Within MACE-MPA-0 (machine-learned potential), hexagonal SrHOI in No. 186 (-3% isotropic strain within the (0001) plane) is found to have a strain-induced change in total energy of 9.723 meV per atom and a direction-averaged in-plane stress σ_ip (positive for tension) of -2.274 GPa.
monoclinic ordered Cd0.4Zn0.6O in No. 8 (+2.4% axial strain in the [100] direction) was studied in GGA-PBEsol, where its strain-induced change in total energy equals 2.743 meV per atom and its tension-positive uniaxial stress equals 2.805 GPa.